Formula & Space group & System & Functional & Seebeck coefficient at 300 K (doping 1e+18 per cm³) [μV/K] & Seebeck coefficient at 300 K (doping 1e+19 per cm³) [μV/K] & Seebeck coefficient at 300 K (doping 1e+20 per cm³) [μV/K] & Seebeck coefficient at 300 K (doping 1e+21 per cm³) [μV/K] \\
\hline
SrLuCuS$_3$ & Cmcm & p-type transport & HSE06 with spin–orbit coupling & 534 & 340 & 167 & 60 \\